crystal & symmetry & functional & result \\
\hline
triclinic MnOF$_2$ & P$\bar{1}$ & r2SCAN+U+rVV10 & electron DOS effective mass 30 mₑ; effective DOS N$_c$ (T = 300 K) 4.2e+21 cm⁻³; CB1–CB2 separation within the CBM spin channel 0.12 eV; hole effective mass m$_h$* 38 mₑ; in-plane m$_h$* 26 mₑ; m$_h$* (DOS) 20 mₑ \\
rhombohedral Ba$_7$Bi(BO$_3$)$_6$ & R$\bar{3}$ & r2SCAN & electron DOS effective mass 7.6 mₑ; effective DOS N$_c$ (T = 300 K) 5.2e+20 cm⁻³; hole effective density of states (Nv) at 300 K 5.6e+20 cm⁻³ \\
Cs8Au3Br4 & C2/m & r2SCAN+rVV10 & electron DOS effective mass 1.9 mₑ; effective DOS N$_c$ (T = 300 K) 6.4e+19 cm⁻³; hole effective mass m$_h$* 3.6 mₑ; m$_h$* (DOS) 5.0 mₑ; hole effective density of states (Nv) at 300 K 2.8e+20 cm⁻³ \\
tetragonal Na$_2$BiF$_6$ & P4$_2$/mnm & r2SCAN & electron DOS effective mass 4.3 mₑ; effective DOS N$_c$ (T = 300 K) 2.2e+20 cm⁻³; CB1–CB2 separation within the CBM spin channel 0.00 eV; hole effective mass m$_h$* 19 mₑ; m$_h$* (DOS) 20 mₑ; hole effective density of states (Nv) at 300 K 2.3e+21 cm⁻³ \\
triclinic Rb$_4$CmF$_{10}$ & P$\bar{1}$ & r2SCAN & electron DOS effective mass 12 mₑ; effective DOS N$_c$ (T = 300 K) 1e+21 cm⁻³; CB1–CB2 separation within the CBM spin channel 0.71 eV; separation between the spin-up and spin-down conduction band minima 2.47 eV; hole effective mass m$_h$* 39 mₑ; m$_h$* (DOS) 14 mₑ \\
Cs6Cl5 & C2/m & r2SCAN+rVV10 & electron DOS effective mass 2.7 mₑ; effective DOS N$_c$ (T = 300 K) 1.1e+20 cm⁻³; CB1–CB2 separation within the CBM spin channel 0.41 eV; hole effective mass m$_h$* 3.0 mₑ; m$_h$* (DOS) 2.7 mₑ; hole effective density of states (Nv) at 300 K 1.1e+20 cm⁻³ \\
Cs2LiMn(CN)6 & C2/m & r2SCAN & electron DOS effective mass 3.9 mₑ; effective DOS N$_c$ (T = 300 K) 1.9e+20 cm⁻³; CB1–CB2 separation within the CBM spin channel 0.00 eV; separation between the spin-up and spin-down conduction band minima 2.63 eV; hole effective mass m$_h$* 4.9 mₑ; m$_h$* (DOS) 2.7 mₑ \\
CaCuPtO4 & C2/c & r2SCAN & electron DOS effective mass 7.6 mₑ; effective DOS N$_c$ (T = 300 K) 5.3e+20 cm⁻³; CB1–CB2 separation within the CBM spin channel 0.02 eV; hole effective mass m$_h$* 2.9 mₑ; m$_h$* (DOS) 2.8 mₑ; hole effective density of states (Nv) at 300 K 1.2e+20 cm⁻³ \\
rhombohedral Ra$_2$AmTaO$_6$ & R$\bar{3}$ & r2SCAN & electron DOS effective mass 2.2 mₑ; effective DOS N$_c$ (T = 300 K) 8.3e+19 cm⁻³; CB1–CB2 separation within the CBM spin channel 1.70 eV; separation between the spin-up and spin-down conduction band minima 1.47 eV; hole effective mass m$_h$* 3.1 mₑ; m$_h$* (DOS) 4.7 mₑ \\
monoclinic AgMgPdF$_6$ & C2/c & r2SCAN & electron DOS effective mass 5.4 mₑ; effective DOS N$_c$ (T = 300 K) 3.2e+20 cm⁻³; separation between the spin-up and spin-down conduction band minima 0.60 eV; hole effective mass m$_h$* 2.9 mₑ; m$_h$* (DOS) 2.1 mₑ \\
Li2CoFeO4 & Imma & r2SCAN+U & electron DOS effective mass 5.0 mₑ; effective DOS N$_c$ (T = 300 K) 2.8e+20 cm⁻³; CB1–CB2 separation within the CBM spin channel 0.07 eV; hole effective mass m$_h$* 2.0 mₑ; m$_h$* (DOS) 5.5 mₑ; hole effective density of states (Nv) at 300 K 3.2e+20 cm⁻³ \\